First-principles data

B8 aluminum phosphide, -0.75% (11-20) biaxial strain; GFN1-xTB (tight binding); strain energy: 0.790 meV/atom; average in-plane stress (σ_xx + σ_yy)/2 (tensile > 0): -0.993 GPa
MgGeS3 (C2/c); PBEsol; hole effective mass (harmonic mean over directions): 1.187 m_0
AlTaGe (Cmcm); PET-OMat-S (machine-learned potential); lowest zone-center optical phonon frequency (negative if imaginary): 71.27 1/cm
Pd9MnTa2 (I4/mmm), I4/mmm ordering, 56% unlike pairs; PBEsol; heat of formation: -0.43 eV/atom
Sc2TiNbGe2 (P-4m2), +3% biaxial strain in the (001) plane; r2SCAN; unit cell dimension a: 4.030 Å; c-axis lattice parameter: 7.234 Å; crystal density: 5.314 g cm⁻³; nearest-neighbor distance averaged over all atoms: 2.800 Å; shortest bond length from Sc to its first coordination sphere: 2.850 Å; maximum distance from Sc to its first-shell neighbors: 2.905 Å
Al4GaBP6 (Cm), +3% strain along [010], no Poisson relaxation; LDA; theoretical E_g (direct): 1.017 eV
Rh2Cr (Pnma); r2SCAN; heat of formation: -0.02 eV/atom
diniobium nitride (P4_2/mnm); PBEsol; atomic volume: 13.4 Å³ per atom
Nb6Re7 (R-3m); r2SCAN; theoretical bandgap: 0.00 eV
InScS3 (Cmc2_1); N12-SX; strong-absorption onset (α = 10 μm⁻¹): 3.557 eV; R at 589 nm: 19.93 %; index of refraction at 589 nm: 2.613; extinction coefficient k at 589 nm: 0.000; index of refraction at 193 nm: 2.082; extinction coefficient k at 193 nm: 1.767
Al2Co3Nb3 (R32); MACE-MPA-0 (machine-learned potential); lowest zone-center optical phonon frequency (negative if imaginary): 68.41 1/cm
Pb3Co8Mn4Si (R-3m); PET-OMat-S (machine-learned potential); lowest zone-center optical phonon frequency (negative if imaginary): 54.19 1/cm
TaRb3Se3Te (Cmc2_1); HSE06; atomic volume: 39.1 Å³ per atom
Hf2CaBa3O8 (P-3m1); PBEsol; atomic volume: 17.7 Å³ per atom
WV2O8 (Cmm2); PBEsol; hole effective mass (harmonic mean over directions): 1.857 m_0
Pb2ZrTiO6 (P4/mmm); MACE-MPA-0+D3(BJ) (machine-learned potential); atomic volume: 13.5 Å³ per atom
SnBa2Te3 (C2/c), +1.5% (001) biaxial strain; HSE06; theoretical bandgap: 2.30 eV
In2AlSe4 (I-4), +1.5% biaxial strain in the (001) plane, other dimensions held; PBEsol; DOS near E_F (about ±0.2 eV): 0.331 states/eV per atom; strain energy: 1.643 meV/atom; average in-plane stress (σ_xx + σ_yy)/2 (tensile > 0): 0.780 GPa
FeNiAg2 (P4mm); LDA; DOS near E_F (about ±0.2 eV): 0.881 states/eV per atom; average Fermi velocity: 2.855 10⁵ m/s; spin polarization P close to the Fermi level: -60.96 %; largest local magnetic moment (spin contribution): 2.565 μ_B
Al3Cr4Nb (P4/mmm); PBEsol; longitudinal acoustic velocity (polycrystalline average): 6.811 km s⁻¹; polycrystalline shear wave velocity: 3.980 km s⁻¹; θ_D from elastic constants: 547.1 K
Zn2SSe (Cm); r2SCAN; unit cell dimension a: 20.31 Å; unit cell dimension b: 3.908 Å; c-axis lattice parameter: 6.771 Å; crystal density: 4.757 g cm⁻³; nearest-neighbor distance averaged over all atoms: 2.362 Å
Cu2Al2Rh (P4/m), -1% (001) biaxial strain; PET-MAD-S 1.6 (machine-learned potential) (remark: doubtful: it relaxed to a cell whose proportions differ from the given one's by over 8%); atomic volume: 12.7 Å³ per atom
hexagonal tungsten disilicide, +0.8% uniaxial strain parallel to [1-100]; r2SCAN (remark: doubtful: the gap is so narrow that the bands may be crossed or inverted); theoretical bandgap: 0.11 eV; vs experimental value: WSi2 (hexagonal, P6222): band gap = 0.4 eV (film, thermal gap from intrinsic region above 800 K, metastable phase, sheet resistivity vs temperature)
C18H19Br2FeN6O3S2 (Cc); LDA+U; largest local magnetic moment (spin contribution): 4.154 μ_B
Co2NiGa (P4/mmm); LDA; DOS near E_F (about ±0.2 eV): 1.365 states/eV per atom; average Fermi velocity: 1.688 10⁵ m/s; spin polarization P close to the Fermi level: -66.31 %; largest local magnetic moment (spin contribution): 1.201 μ_B
Hf3Ru2Ni (I4/mmm), I4/mmm order with 56% unlike pairs; vdW-DF-C09 (remark: doubtful: it includes the strain energy of another functional's geometry); heat of formation: -0.63 eV/atom
Cr2MoVN4 (P3m1), P3m1 order with 9% unlike pairs; HSE06; theoretical bandgap: 0.00 eV
Ni3Pd2GeSi3 (Amm2), shear strain of +3.6% between the [010] and [100] directions; WC; DOS near E_F (about ±0.2 eV): 0.342 states/eV per atom
Pd6TaSb (P4/mmm); PBEsol; heat of formation: -0.45 eV/atom
manganese disulfide (P-3m1); rev-vdW-DF2; heat of formation: -0.69 eV/atom; vs experimental value: MnS2 (Pa-3): formation enthalpy = -223.9 kJ/mol (298 K)
cesium hexafluoroiodate(V) (R-3); r2SCAN (remark: doubtful); hole effective mass (harmonic mean over directions): 4.295 m_0
Co3Pt (Imm2); PET-OMat-S (machine-learned potential) (remark: without LO-TO splitting); ω_max(Γ): 270 1/cm